Calculated properties

Task: estimate the DFT (r2SCAN) result for the (100) surface of tetragonal PtPdSi in I-4m2, tetragonal (8.1 Å film).
Answer: density of states within about 0.2 eV of the Fermi level 0.402 states/eV per atom

Q: What does LAK give for an As-for-Te substitution in trigonal Pb₃S₂Te in P-3m1, trigonal (1 in 4) (remark: doubtful: it includes the strain energy of another functional's geometry)?
A: The substitution energy is 1.7 eV.

Q: What does DFT (LDA) give for a neutral Xe interstitial in HfWO5 in Pmc21 (28-atom cell)?
A: The theoretical widest gap near the Fermi level is 2.170 eV and the theoretical gap between filled and empty levels is 2.170 eV.

Task: estimate the PBEsol+D3(BJ) result for the (100) surface of tetragonal InGa₂PSb₂ in I-4m2, tetragonal (4.3 Å film) (remark: doubtful: it includes the strain energy of another functional's geometry).
Answer: surface energy 0.7 J/m²

Q: What does DFT (PBE) give for a neutral Cd vacancy (site 7 of 8) in Cd8Se7Te in P1 (32-atom cell, from the pure elements)?
A: The formation energy is 3.2 eV.

Q: What does DFT (PBEsol) give for the neutral Cu vacancy in tetragonal PtNiCuAl₃ in I4/mmm, tetragonal (24-atom cell, from the pure elements)?
A: The formation energy is 0.1 eV.

Task: estimate the DFT (r2SCAN) result for a Pb-for-Sc substitution (site 1 of 2) in rhombohedral Sc₃AlN₄ in R-3m, rhombohedral (1 in 12).
Answer: lattice constant a 3.121 Å, lattice constant c 30.63 Å, mean distance from the doped site to its 6 nearest neighbours 2.292 Å and change in volume per atom 1.613 %

Task: estimate the MEAM (force field) result for the (111) surface of L12 Ni3Mn in Pm-3m (4.0 Å film).
Answer: surface energy 1.6 J/m²

Q: What does DFT (r2SCAN) give for Cu3AgSO in R3m?
A: The volume is 16 Å³ per atom.

Task: estimate the DFT (PBE) result for rhombohedral Li₂TaNbO₆ in R3, rhombohedral.
Answer: volume 11 Å³ per atom

Task: estimate the hybrid DFT (HSE06) result for a thin (010)-oriented layer of SnSiO₄ (about 9 Å thick ({100} on the underlying tetragonal axes), with S for the outermost O).
Answer: ionization potential 6.0 eV

Q: What does r2SCAN+D4 give for the (0001) surface of alpha-quartz beryllium fluoride in P3₁21, trigonal (12.2 Å film)?
A: The electron affinity is 2.2 eV.